First-principles data

Task: estimate the CCSD(T)//ωB97X-D3(BJ) result for the protolytic elimination of HF from SiF$_3$I + HI to form SiF$_2$I$_2$ in the gas phase (remark: the same calculation in ωB97M-V missed its lab check on activation energies; its basis overbinds saddles with such heavy atoms, so the barrier is probably too low).
Answer: H(TS) − H(separated reactants) at 298 K on the singlet (S = 0) surface 186.0 kJ mol⁻¹

Task: estimate the hybrid DFT (HSE06) result for the As–vacancy pair (E center) (V$_{Ge}$–As$_{Ge}$) in Ge (at the measured lattice, charge -2, spin 1/2, about Cs symmetry, nucleus: Ge with 4 Ge at 2.45 to 2.46 Å, 4.28 Å from the atom with the most spin, mean of 2 alike) (remark: probably depends on the cell's size; sensitive to the k-mesh).
Answer: Voronoi atomic spin population ρ 0.019 electrons, s-orbital spin population in the atom's PAW sphere 0.002 electrons and l = 1 component of the spin population in the atom's PAW sphere 0.011 electrons

Task: estimate the ωB97X-D3(BJ) result for the bimolecular oxidative-addition reaction between IrCl(CO)$_3$(g) and CH$_3$CH$_2$I(g) producing Ir(C$_2$H$_5$)ClI(CO)$_3$(g).
Answer: Hirshfeld charge of Ir in the first reactant 0.00 e, length of the reacting C–I bond in the second reactant 2.13 angstrom, Mayer bond order in reactant 2 of the C–I bond involved in the reaction 1.03 and Hirshfeld charge of the reacting C atom in the second reactant -0.08 e

Task: estimate the DFT (r2SCAN) result for Ag on Nb's site in ferroelectric LiNbO3 [R3c] (remark: this charge state isn't settled).
Answer: net atomic charge of Ag from Bader analysis, defect charge state -2 1.31 e

Q: What does RPBE give for a single Fe atom adsorbed at a close-packed step of Ir(100) (remark: the same calculation in r2SCAN+rVV10 missed its lab check on barriers)?
A: The terrace migration energy for hopping, upper terrace is 0.913 eV, the ledge diffusion barrier, hopping at the foot of the step is 0.735 eV, the downhill hopping barrier across the step, from the upper edge is 1.141 eV, the Schwoebel barrier for hopping over the step edge (descent saddle less terrace saddle) is 0.299 eV, the step-descent barrier by exchange, from the upper step edge is 1.478 eV and the Schwoebel barrier for exchange at the step edge (descent saddle less terrace saddle) is 0.636 eV.

Q: What does DFT (r2SCAN) give for an O atom (bonded to 1 In and 2 Ga at 1.83 to 2.31 Å) in amorphous In-Ga oxide (In:Ga = 1:2) (defect-free, quenched sample 6) (remark: such values missed their lab check; a learned potential made the glass)?
A: The electric quadrupole coupling constant C_Q of the O-17 nucleus is 4.80 MHz and the η$_Q$ is 0.73.

Task: estimate the r²SCAN + transition-state theory result for H_i in a-InGaZnO$_4$ (quench rate 270 K/ps) (sample average) (remark: a learned potential made the glass; the activation energy is too high, to judge by measurements).
Answer: log₁₀ D$_{eff}$ (cm² s⁻¹) at 100 °C, accounting for trapping in charge state -1, with the Fermi level at the conduction-band minimum -18.3

Q: What does HSE06 on r²SCAN geometries give for an O atom (bonded to 4 Zn; 2.67 Å from the defect) at interstitial H (charge -1; as a hydroxyl; nearest metals Zn at 2.4 Å, Zn at 2.4 Å, Zn at 2.4 Å, Zn at 2.6 Å and Zn at 2.7 Å) in amorphous In-Zn mixed oxide with a molar In-to-Zn ratio of 1:5 (remark: such values missed their lab check; a learned potential made the glass; metals trap two of the electrons, and in HSE06 such forms are almost never as stable as charge +1; includes a lasting rearrangement of the glass)?
A: The electric quadrupole coupling constant C_Q of the O-17 nucleus is 0.89 MHz.

Q: What does r²SCAN with HSE06 band edges give for a substitutional Gd impurity at the Mg site (Gd$_{Mg}$) in ordered Mg$_{0.5}$Zn$_{0.5}$O [Pmc2$_1$] (ordered phase of the alloy, optimal growth conditions for incorporation, chemical potentials of -4.45 eV (Gd) and -2.66 eV (Mg) relative to their elemental references) (remark: the host itself is unstable; the chemical potentials are unsure; the guest's 4f shell is frozen; not checked against measurements)?
A: The formation energy at the VBM for charge state +1 is -2.16 eV and the defect formation energy at mid-gap is -0.22 eV.

Task: estimate the PW6B95-D3(BJ)//ωB97X-D3(BJ) result for the gas-phase protolysis PtF6 + HI → PtF5I + HF (remark: the same calculation in ωB97M-V missed its lab check on transition metals' reaction enthalpies; strong spin-orbit coupling is left out).
Answer: H(products) − H(reactants) at 298 K -196.8 kJ mol⁻¹

Q: What does DD-r²SCAN give for In on Hf's site next to a vacancy of O in monoclinic HfO2 [P21/c] (in its lowest form at each charge) (remark: not checked against measurements)?
A: The (+2/+1) charge transition level above the VBM is 0.71 eV, the rate of change with pressure of E$_T$ − E$_V$ for the (+2/+1) level is -6 meV/GPa and the pressure coefficient of E$_C$ − ε(+2/+1) is 14 meV/GPa.

Task: estimate the DFT (r2SCAN) result for N_O near the a-HfO$_2$/a-InGa$_3$Zn$_2$O$_8$ interface (0.1 Å into the amorphous InGa3Zn2O8 from interface 1, at a site bonded to 2 Hf + 1 In, Fermi level at the VBM of amorphous InGa3Zn2O8, against N2 molecules and O2 molecules) (remark: one site in one model; includes a wider rearrangement of the stack; not converged with the cell's size; not checked against measurements).
Answer: formation energy, charge state +5 -4.08 eV, formation energy, charge state +4 -3.01 eV, formation energy, charge state +3 -1.76 eV, formation energy, charge state +2 0.26 eV and formation energy, charge state -1 6.40 eV

Q: What does hybrid DFT (HSE06) give for Cd on Si's site in 4H-SiC [P63mc] (4H polytype, charge -1, spin 1/2, on the hexagonal site of Si, about C1 symmetry)?
A: The total carbon spin population is 0.89 electrons, the total cadmium spin population is 0.08 electrons and the total silicon spin population is 0.04 electrons.

Q: What does HSE06-D3(BJ)//r²SCAN+rVV10 with a ωB97M-V cluster correction give for the etch step (*Si)GeI3 + H2O(g) → *SiH + GeI3(OH)(g) (H2O breaking the last Ge-Si back bond) on Si(111) with a single hydrogen atom chemisorbed on each first-layer silicon atom (simulation cell of 1.15 nm²) (remark: not checked against measurements)?
A: The E$_{ads}$ = E(surface + reactant) − E(surface) − E(reactant) is -0.22 eV, the energy of the separated products relative to the separated reactants is 0.76 eV, the reaction energy from separated reactants to adsorbed products is 0.22 eV and the desorption energy of the gas-phase product is 0.54 eV.

Q: What does HSE06 on r²SCAN geometries give for an O atom (bonded to 2 In and 2 Zn at 2.00 to 2.50 Å) in amorphous In-Zn mixed oxide with a molar In-to-Zn ratio of 5:1 (sample 7, generated by quenching, no defect introduced) (remark: such values missed their lab check; a learned potential made the glass)?
A: The electric quadrupole coupling constant C_Q of the O-17 nucleus is 2.75 MHz.

Q: What does r²SCAN+rVV10 give for the band of the symmetric Ru-O stretch of O bonded to three Ru and Ti (the lower in wavenumber of 2 such; one mode per cell) at the reacting site after the step TiCl4 → TiCl3* + Cl* on Ru(0001), with a quarter layer of O in hcp hollows (2×2) (1.0 nm² cell) (remark: the product may have lower forms)?
A: The mean bond length ⟨r⟩ of the stretching bonds is 2.184 angstrom and the Cartesian harmonic force constant k coupling the two atoms along their bond is 1.8 eV/Å².